1. FePtNi2 (#47): LDA longitudinal speed of sound in a polycrystal 5.310 km/s, transverse speed of sound in a polycrystal 2.648 km/s, elastic Debye temperature 390.7 K
2. MgCdO2 (P-4m2): PBE+D3(BJ) highest zone-centre vibration of the computed cell 515.2 cm⁻¹, energy of mixing from CdO and MgO in the F-43m structure 6.731 meV/atom
3. wurtzite AlP (P63mc), (10-10) surface, 10.1 Å film: PBEsol electron affinity 3.89 eV
4. Mg3F2Br4 (#139), S on the Br site, 1 of 16 replaced: PBEsol theoretical widest gap near the Fermi level 2.396 eV, theoretical gap between filled and empty levels 0.801 eV
5. Ge3C (#156), (11-20) surface plane, film thickness 7.2 Å: vdW-DF-cx theoretical smallest direct gap 0.551 eV
6. Pb2HfTiO6 (Pmm2), F substituting for O (site 5 of 5), 8.33% F: PBE0 theoretical widest gap near the Fermi level 3.036 eV, theoretical gap between filled and empty levels 0.000 eV
7. NiTeSe (#156), Fe on the Ni site, 1 of 9 replaced: r2SCAN+rVV10 substitution energy 0.59 eV
8. β-silicon nitride: revTPSS theoretical widest gap near the Fermi level 4.338 eV, theoretical gap between filled and empty levels 4.338 eV; vs measured: Si3N4 (amorphous): band gap 5.0 eV (approximate value)